Computed values

r2SCAN + spin-orbit coupling run on Ge3 Zr5 (P63/mcm, #193), r2SCAN structure finished: Sharvin conductance per unit area through the (0001) plane = 0.354 ×10¹⁵ S/m², Sharvin conductance per unit area through the (10-10) plane = 0.237 ×10¹⁵ S/m², Sharvin conductance per unit area through the (11-20) plane = 0.240 ×10¹⁵ S/m², Sharvin conductance per unit area through the (10-11) plane = 0.330 ×10¹⁵ S/m²
ωB97M-V//r2SCAN+rVV10 run on bare bixbyite In2O3(111), ligand transfer O* + SiF4 → O-SiF3* + F*, which hands F to a top In atom (originally bonded to 5 O), 1.78 nm² cell (remark: not checked against measurements) finished: ΔE_ads before reaction (negative if bound) = -1.36 eV
a collision-limit estimate on ωB97M(2)//PBE0-D3(BJ) with Lindemann falloff run on gas-phase reaction SiHCl3 → SiHCl2 + Cl (remark: not checked against measurements) finished: log10 of the upper-bound rate coefficient in s⁻¹ (300 °C, 100 Pa N2 buffer gas) = -26.2
HSE06 (relaxed in HSE06) + transition-state theory with r2SCAN prefactors run on amorphous indium zinc oxide (In:Zn = 1:5 in atomic ratio) with interstitial hydrogen, 150-atom sample no. 4 (remark: a learned potential made the glass; the activation energy is too high, to judge by measurements) finished: defect diffusivity at 100 °C in charge state +1, as log10(D in cm²/s) = -15.9, defect diffusivity at 200 °C in charge state +1, as log10(D in cm²/s) = -13.1, defect diffusivity at 300 °C in charge state +1, as log10(D in cm²/s) = -11.3, defect diffusivity at 400 °C in charge state +1, as log10(D in cm²/s) = -10.1
r2SCAN+rVV10 run on α-cristobalite SiO2(101) slab bearing 4.9 single silanols (≡Si-OH) per square nanometer of surface, band of the symmetric Si-C stretch of CH3 bonded to Si (mixed with the Si-N stretch of N bonded to two C and Si; one mode per cell) at the reacting site after the step O-H* + SiMe2(NMe2)2 → O-SiMe2(NMe2)* + HNMe2, 1.6 nm² cell (remark: not checked against measurements; the product may have lower forms; less sure, as it couples to atoms that were held) finished: out-of-plane IR intensity per cell = 1.1 km/mol
B2GP-PLYP-D3(BJ)//ωB97X-D3(BJ) run on O⁺ + CrF4⁻ ion-pair channel of gas-phase CrOF4 under electron impact (remark: not checked against measurements) finished: thermochemical reaction threshold ΔE(0 K) = 13.57 eV
hybrid DFT (HSE06) run on doubly H-occupied O vacancy in low-density a-InGaZnO4, ρ = 4.75 g cm⁻³ (remark: a learned potential made the glass; not checked against measurements; a larger cell would probably lower r2SCAN's barrier at some sites) finished: site-to-site standard deviation of the minimum single-hop activation energy for 2 M–H → H2 (q = 0) = 0.30 eV, site-to-site standard deviation of the lowest single-hop barrier from two metal-bound H atoms to one metal-bound H and a hydroxyl group in charge state 0 = 0.43 eV
HSE06-D3(BJ)//r2SCAN+rVV10 run on otherwise H-terminated Ge(001)-(2×1), reaction SiH2* → Si* + H2(g) (elimination from an adsorbed fragment; the group's H leaves with one of its own H atoms) bridging the two atoms of one dimer (Ge and Ge), 2.56 nm² cell (remark: not checked against measurements; a higher saddle may lie on the way; the saddle covers only part of the step) finished: barrier height = 1.73 eV, energy barrier of the reverse surface reaction, from adsorbed products = 0.32 eV
RPBE//rev-vdW-DF2 run on Al(CH3)2 on the mixed aluminum/cobalt-terminated CoAl (110) surface (remark: the same calculation in rev-vdW-DF2 missed its lab check; some starts fell apart, so it may be short-lived) finished: formation energy referenced to solid Al and gas-phase CH4 and H2 = 0.56 eV
DFT (r2SCAN) run on Al1 C1 Ti2 (P63/mmc, #194), Mo diffusion by exchange with a vacancy, on Al's site, paired with a vacancy of Al finished: μ(Mo) at the transition state = 0.02 Bohr magnetons, relaxation volume at the saddle point = -1.2 Å3, shortest Mo-Ti interatomic distance at the saddle point = 2.72 angstrom, shortest Mo-Al interatomic distance at the saddle point = 2.77 angstrom
one-shot HSE06 on r2SCAN+rVV10 orbitals and geometries run on free-standing (101) slab of polar orthorhombic (Pca21) ZrO2 with 8 cation layers, polar axis c, with 2 × (OH⁻ added on the positive face and H⁺ added on the negative face) per 37 Å² cell (remark: not checked against measurements; it may have no barrier to the lower form; sensitive to the arrangement of H; only metastable) finished: ionisation energy minus that of the adsorbate-free film (taken from the bulk valence band edge, mean of both sides) = -1.23 eV
PBEsol ΔSCF on r2SCAN+rVV10 geometries run on clean (0001)-oriented α-Al2O3 surface, surface Al atom (bonded to 3 O, and to O of the adsorbate; 0.1 Å above the adsorbate-free surface's top heavy atom; one of 3 alike) beside intact adsorbed W(CO)6, coverage 0.73 per nm² (remark: its lab check passed, but had no case like this) finished: ΔE_B(Al 2p3/2) relative to the substrate line = 0.32 eV